CuNbO3 (C2/m), ε_biax = +2.4% in the (001) plane / r²SCAN (remark: without LO-TO splitting) / highest Γ-point phonon frequency: 891 cm⁻¹
YAsTe (P4/nmm), cell parameters taken from ScAsTe / HSE / frequency of the lowest Γ-point optical mode (negative values denote imaginary frequencies): -81.54 cm⁻¹
AlN (P42/mnm), ε_[110] = -1.5%, uniaxial / HSE / calculated bandgap energy: 5.26 eV; vs measured: unstrained AlN (hexagonal): band gap = 6.2 eV (300 K, direct)
SiGe7 (I-42m) / r²SCAN / formation enthalpy: 0.00 eV atom⁻¹
TiRu2Si (Fm-3m) / r²SCAN (remark: without LO-TO splitting) / highest Γ-point phonon frequency: 302 cm⁻¹
TaPdGe (P-6m2) / GGA-PBEsol / in-plane ρλ product: 12.40 10⁻¹⁶ Ω m² / ρ_0 × λ (∥ c): 10.42 10⁻¹⁶ Ω m² / Poisson's ratio from the Hill-averaged bulk and shear moduli: 0.355 / longitudinal wave velocity of the polycrystalline aggregate: 4.774 km/s / v_t (polycrystal): 2.261 km/s / Debye temperature from elastic constants: 304.2 K
NbAlC (P4/nmm) / TM / N(E) within ~0.2 eV of E_F: 0.456 states/eV per atom
Pb4C3Ge (I-42m) / r²SCAN / theoretical density: 9.008 g/cm³ / average distance from each atom to its closest neighbor: 2.366 Å / a: 5.596 Å / unit-cell parameter c: 11.04 Å / Pb-site bond length averaged over the 3 nearest neighbours: 2.349 Å